First-principles data

compound	symmetry	case	method	remark	result
monoanion [BiF4(H2O)]⁻ in water solution	-	square pyramidal, singlet	ωB97M-V/SMD//B3LYP-D4 with 12 explicit outer waters	-	total IAO charge on the outer water molecules -0.25 e
monoclinic ZrO2	P21/c	fluorine substituting for oxygen paired with nitrogen substituting for oxygen, most favourable atomic arrangement for each defect charge	HSE06	not checked against measurements	(0/1-) level relative to the valence band maximum 5.23 eV; dε(0/-1)/dP, referenced to the VBM 11 meV/GPa; pressure coefficient of the depth of the (0/-1) charge transition level below the conduction band edge -15 meV/GPa
a-In-Ga-O (cation ratio In:Ga = 3:1)	-	O atom (bonded to 4 In; to 3 In without the defect; 2.89 Å from the defect) at interstitial H (charge +1; as a hydroxyl; nearest metals In at 2.6 Å, In at 2.7 Å, In at 2.8 Å, In at 2.9 Å and In at 3.0 Å)	r2SCAN	not checked against measurements; a learned potential made the glass; includes a lasting rearrangement of the glass; without the cell's charged background, about 0.2 eV higher per unit of positive charge; with the core hole its sign may differ	O 1s BE shift (initial state only) vs. mean O BE of the defect-free film -0.03 eV; O 1s binding energy shift in the initial-state approximation, relative to the same atom without the defect 0.09 eV
HCl adsorbed on Ru(0001) precovered with 6.9 Cl per nm²	-	1.02 nm² cell	r2SCAN+rVV10//rev-vdW-DF2	the same calculation in rev-vdW-DF2 missed its lab check on clean surfaces; an adsorbed state may be short-lived	surface binding energy of the adsorbate, Eb (negative if bound) -0.20 eV
densified amorphous SiO2 network	-	one Ne atom, at one cell's lowest site, centred 3.02 Å from the nearest atom of the undisturbed glass, closest contacts Ne to O 3.03 Å and Ne to O 3.03 Å	PBE0-D3(BJ) on r2SCAN+rVV10 geometries	not checked against measurements; the glass is a bond-switching model	gas insertion energy E_ins (w.r.t. the free gas, negative for binding) -0.08 eV
ZrO2, tetragonal, S.G. P42/nmc, cation sites 3.12% Lu and 3.12% Nb	-	relaxed lattice parameters and positions (zero stress), one Zr30LuNbO64 SQS, no configurational averaging	HSE06 on r2SCAN+rVV10 geometries	the same calculation in r2SCAN+rVV10 missed its lab check	relative energy (polar Pca2_1 phase = 0) 26.5 meV per formula unit
amorphous 5:1:6 indium-gallium-zinc oxide	-	Zn atom (bonded to 4 O; to 5 O without the defect; 3.53 Å from the defect) at interstitial H (charge -1; as a hydroxyl; nearest metals In at 2.6 Å, Zn at 2.6 Å, In at 2.7 Å, Zn at 2.7 Å and In at 2.8 Å)	LAK on r2SCAN geometries	such values missed their lab check; a learned potential made the glass; the structure isn't a minimum in HSE06; it may ionize in a larger cell; metals trap two of the electrons, and in HSE06 such forms are almost never as stable as charge +1	nuclear quadrupole coupling constant C_Q of ⁶⁷Zn -21.6 MHz
clean In0.5Ga0.5As(110) with adsorbed AlCl3	-	adsorbed as the whole molecule, 0.69 per square nanometre	RPBE-D3//r2SCAN+rVV10	the same calculation in r2SCAN+rVV10 missed its lab check; the alloy is an ordered stand-in; counts from the monomer, though the vapour can be largely dimers	adsorption energy, negative when adsorption is favourable -1.87 eV
amorphous InGaZnO4 of low density (5.24 g/cm³)	-	Ga atom (bonded to 4 O at 1.82 to 1.92 Å), defect-free, quenched sample 7	LAK on r2SCAN geometries	such values missed their lab check; a learned potential made the glass	⁷¹Ga C_Q 14.7 MHz
second activated complex formed when an aqueous HF2⁻ ion cleaves the silicon–oxygen bond of the SiO2 model compound Si(OH)3-OSi(OH)F2	-	3 further explicit waters, etchant at 1 mol/L, associative path; at this point: Si-O breaks and H transfer	ωB97M-V/SMD//B3LYP-D4	-	Si-O WBO (bond to leaving group) 0.22; IAO partial charge of the central Si 1.94 e; IAO partial charge of the leaving oxygen atom -1.06 e
amorphous Si3N4 with 4.3 NH2 and 4.3 NH per nm²	-	(benzene)(1,3-cyclohexadiene)ruthenium adsorbed on a full inhibitor layer of acetic acid (bound by AcOH + NH2* → C2H3O2* + NH3; 4.3 per nm²), 1.16 nm² cell	transition-state theory on r2SCAN+rVV10	not checked against measurements; one patch of a glass that a learned potential made; the slab has a lower form; with estimated vibrations	Arrhenius activation energy for molecular desorption (250 °C) 0.69 eV; log10 of the desorption prefactor of the molecularly adsorbed species in s⁻¹ at 250 °C 17.9; decadic logarithm of the molecular desorption rate constant in s⁻¹ at 150 °C 9.6; decadic logarithm of the molecular desorption rate constant in s⁻¹ at 250 °C 11.2; decadic logarithm of the molecular desorption rate constant in s⁻¹ at 350 °C 12.3
gas-phase reaction Zn(C2H5)Cl → Zn(C2H5) + Cl	-	-	a collision-limit estimate on r2SCAN-D4//PBE0-D3(BJ) with Lindemann falloff	not checked against measurements	log10 of an upper bound on the rate constant in s⁻¹ at 300 °C, in 100 Pa of N2 -24.0
4H-SiC	-	oxygen substituting for carbon paired with oxygen substituting for carbon, 4H polytype, charge +1, spin 1/2, on the hexagonal site of C and the hexagonal site of C, about C1 symmetry, nucleus: Si with 3 C at 1.86 to 1.93 Å and 1 Si at 2.36 Å, 3.25 Å from the atom with the most spin	PBEsol on HSE06 geometries	this charge is never the stable one	Voronoi spin population of the atom 0.045 electrons
dissociation of adsorbed Mo(CO) into adsorbed Mo and adsorbed CO on the Si-terminated (112) surface of tetragonal MoSi2	-	-	rev-vdW-DF2	-	dTS(Mo-C), breaking bond 2.63 Å; modulus of the imaginary harmonic frequency of the transition structure on a rigid slab 28 cm-1; net atomic Bader charges summed over the adsorbate in the transition state -0.43 e; zero-point energy correction to the forward activation energy -0.02 eV
the gas-phase dissociative ionization e⁻ + P(vinyl)3 → P(vinyl)2⁺ + C2H3 + 2 e⁻	-	-	r2SCAN-D4//ωB97X-D3(BJ)	not checked against measurements	thermodynamic threshold energy at 0 K 10.36 eV
SiMe3(OH) adsorbed on bare CoSi2(111), ending in a Si-Co-Si trilayer	-	adsorbed as the whole molecule, 0.91 per square nanometre	r2SCAN+rVV10	-	shortest bond from adsorbate O to surface Si 1.87 Å; maximum adsorption-induced Si–O bond length change 0.089 Å; maximum adsorption-induced O–H bond length change 0.022 Å; maximum adsorption-induced Si–C bond length change -0.019 Å
MFM capacitor at 0 V (ferroelectric: tetragonal P4mm PbTiO3 (001), both electrodes: Cr (001))	-	17 cation planes thick, ending in PbO, bcc Cr strained to fit the film, abrupt single-domain model, planes counted from the interface that the polarization points away from	r2SCAN+rVV10	not checked against measurements	mean net Bader charge on the cations of cation layer 7 1.42 e; mean net Bader charge on the cations of cation layer 8 2.28 e; mean net Bader charge on the cations of cation layer 9 1.42 e; mean net Bader charge on the cations of cation layer 10 2.28 e; mean net Bader charge on the cations of cation layer 11 1.43 e; mean net Bader charge on the cations of cation layer 12 2.28 e
Al at the Σ9 (114)[1-10] symmetric tilt grain boundary in bcc Mo	-	substituting for Mo, 2.37 solute atoms per nm²	PBEsol + Landauer transport	the same calculation in r2SCAN missed its lab check on pure metals' clean boundaries; may not be converged	change in specific resistance relative to the clean grain boundary 0.008 fΩ m²; resistance–area product (RA) 0.847 fΩ m²; mean electron reflectivity 51.8 %; areal Landauer conductance 0.6112 ×10¹⁵ S/m²
pristine W(110)	-	MoCl5 adsorbed on a full inhibitor layer of butanethiol (bound by BuSH → C4H9* + S* + ½ H2; 2.7 per nm²), in-plane cell area 1.48 nm²	r2SCAN+rVV10	the inhibitors move aside, over an unknown barrier	closest approach of the molecule's Cl to any surface W atom 2.45 Å; closest approach of the molecule's Mo to any surface W atom 2.65 Å; height of the precursor Mo atom above the topmost heavy atom of the undisturbed layer -2.3 Å; net Bader charge on the adsorbed molecule -1.80 e
scission of CH2CHCH2* into CH2CHCH* and H* on the (011) face of PtSi terminated by Si (axes b < a < c)	-	-	RPBE//rev-vdW-DF2	not checked against measurements	reaction energy relative to isolated adsorbed species, without coadsorbate interactions -0.53 eV
wurtzite AlN co-doped with Ca (8.33% of cation sites) and Zr (8.33% of cation sites)	-	(0001) film, -2% epitaxial strain, one Al40Ca4Zr4N48 SQS supercell, single-domain state	r2SCAN	not checked against measurements	e33 1.23 C/m2; e31 -0.72 C/m2; e15 -0.51 C/m2; e31,f piezoelectric coefficient of a substrate-clamped film -1.16 C/m2
the gas-phase ion-pair formation e⁻ + IrH2Cl2 → IrHCl2⁺ + H⁻ + e⁻	-	-	B2GP-PLYP-D3(BJ)//ωB97X-D3(BJ)	not checked against measurements	thermodynamic threshold energy at 0 K 11.82 eV
isolated neutral He–Ni diatomic system	-	lowest state identified, spin-unrestricted SCF	scalar-relativistic r2SCAN	-	net number of unpaired spins at a separation of 0.05 Å 0.00; net number of unpaired spins at a separation of 0.07 Å 0.00; net number of unpaired spins at a separation of 0.1 Å 0.00; net number of unpaired spins at a separation of 0.125 Å 0.00; net number of unpaired spins at a separation of 0.15 Å 0.00; net number of unpaired spins at a separation of 0.2 Å 0.00
Pca2₁ ZrO2 with Y on 12.5% and W on 6.25% of the cation sites	-	relaxed lattice parameters and positions (zero stress), one Zr26Y4W2O64 SQS, no configurational averaging	PBEsol	-	one third of the trace of the static dielectric tensor at fixed strain 27.6; εaa(0) at fixed strain, a being the long axis 23.0; clamped static relative permittivity along b 31.0; static dielectric constant along the polar c axis at fixed strain 28.9